Computed values

Task: estimate the PBEsol result for Mn<sub>2</sub>Cu<sub>3</sub> (#12) (+1% biaxial strain in the (001) plane).
Answer: largest Cu–ligand distance in the first coordination shell 2.663 Å and relative change in the (001) interplanar spacing -1.147 %

Q: What does PBEsol give for Cu<sub>2</sub>MnSn (#40) (+1.5% uniaxial strain along [100]) (remark: not the ground state)?
A: The largest Cu–ligand distance in the first coordination shell is 2.914 Å and the strain averaged over the two transverse directions is -0.351 %.

Q: What does PBE give for Cu<sub>2</sub>PbO<sub>2</sub> (#15) (-0.75% biaxial strain in the (001) plane)?
A: The largest Cu–ligand distance in the first coordination shell is 1.878 Å and the relative change in the (001) interplanar spacing is 0.697 %.

Task: estimate the r2SCAN result for Cu6Sn5 (C2/c) (+1.5% biaxial strain in the (001) plane).
Answer: largest Cu–ligand distance in the first coordination shell 2.876 Å and relative change in the (001) interplanar spacing -1.194 %

Task: estimate the PBEsol result for Ag3Cu3Sn2 (Pm) (-1% biaxial strain in the (001) plane).
Answer: largest Cu–ligand distance in the first coordination shell 3.005 Å and relative change in the (001) interplanar spacing 1.390 %

Task: estimate the PBE result for příbramite (copper antimony diselenide) (#62) (-1% biaxial strain in the (010) plane).
Answer: largest Cu–ligand distance in the first coordination shell 2.442 Å and relative change in the (010) interplanar spacing 0.701 %

Q: What does r2SCAN give for Cu<sub>5</sub>NiSn<sub>2</sub> (#25) (+2.4% uniaxial strain along [001])?
A: The largest Cu–ligand distance in the first coordination shell is 3.067 Å and the strain averaged over the two transverse directions is -0.759 %.

Q: What does PBEsol give for CoCu (#25) (+0.75% biaxial strain in the (001) plane)?
A: The largest Cu–ligand distance in the first coordination shell is 2.542 Å and the relative change in the (001) interplanar spacing is -0.615 %.

Task: estimate the PBE result for Cu2Al2SbPCl2 (C2) (+0.8% biaxial strain in the (100) plane).
Answer: largest Cu–ligand distance in the first coordination shell 2.198 Å and relative change in the (100) interplanar spacing -0.850 %

Q: What does PBE give for PdAu<sub>4</sub>Cu<sub>3</sub>Sn<sub>4</sub> (#12) (+1.6% uniaxial strain along [010])?
A: The largest Cu–ligand distance in the first coordination shell is 2.995 Å and the strain averaged over the two transverse directions is -0.630 %.

Task: estimate the PBEsol result for BaCuF<sub>4</sub> (#36) (-3% uniaxial strain along [001]).
Answer: largest Cu–ligand distance in the first coordination shell 2.206 Å and strain averaged over the two transverse directions 1.102 %

Q: What does PBE give for AgCuO (#67) (+1.2% uniaxial strain along [001])?
A: The largest Cu–ligand distance in the first coordination shell is 1.829 Å.

Q: What does PBEsol give for CuCo2BiO4 (C2/m) (at 10 GPa)?
A: The largest Cu–ligand distance in the first coordination shell is 2.100 Å and the volume change is -5.194 %.

Task: estimate the LDA result for Co<sub>3</sub>Cu<sub>2</sub> (#71).
Answer: largest Cu–ligand distance in the first coordination shell 2.467 Å

Q: What does PBEsol give for Cu<sub>2</sub>NiSn (#38) (+2.4% uniaxial strain along [010])?
A: The largest Cu–ligand distance in the first coordination shell is 3.035 Å and the strain averaged over the two transverse directions is -0.843 %.

Task: estimate the r2SCAN result for RhCu (Cmmm) (at 3 GPa).
Answer: largest Cu–ligand distance in the first coordination shell 2.680 Å and volume change -1.400 %